Calculated properties

1. rhombohedral Cr$_{2}$Hf$_{2}$C$_{3}$ in R3m, +2% biaxial strain in the (10-10) plane, other dimensions held: TASK (remark: doubtful: the average over energy may be far from the value at the Fermi level itself, and can even change the other way) average DOS within approximately ±0.2 eV of the Fermi level 0.227 states/eV per atom
2. tetragonal HfFeAl$_{5}$ in P4/mmm, -2.4% biaxial strain in the (110) plane: rVV10 (remark: doubtful: the average over energy may be far from the value at the Fermi level itself, and can even change the other way) average DOS within approximately ±0.2 eV of the Fermi level 0.385 states/eV per atom
3. Sc2Ni6B in Fm-3m: HSE12s average DOS within approximately ±0.2 eV of the Fermi level 0.644 states/eV per atom
4. trigonal SrScNi$_{2}$Ga$_{2}$ in P$\bar{3}$m1, on the lattice of SrScPt2Ga2: optB88-vdW (remark: doubtful: a control may not isolate what it is meant to, or may not be quite as described) average DOS within approximately ±0.2 eV of the Fermi level 0.742 states/eV per atom
5. VIrRhCo in Pmmm, at 8 GPa: LDA average DOS within approximately ±0.2 eV of the Fermi level 0.588 states/eV per atom, mean Fermi velocity ⟨v$_{F}$⟩ 4.338 10⁵ m/s
6. hexagonal Sc$_{4}$GaC$_{2}$Pb in P$\bar{6}$m2: LDA average DOS within approximately ±0.2 eV of the Fermi level 0.348 states/eV per atom
7. tetragonal Gd$_{2}$PdAl$_{4}$Si$_{2}$ in I4/mmm: PBEsol+SOC average DOS within approximately ±0.2 eV of the Fermi level 0.426 states/eV per atom, highest spin magnetic moment among all atomic sites 6.750 Bohr magnetons, magnitude of the largest atomic orbital magnetic moment 0.068 Bohr magnetons
8. CaLaFe4Si4 in P4/mmm: MS-PBEl average DOS within approximately ±0.2 eV of the Fermi level 0.753 states/eV per atom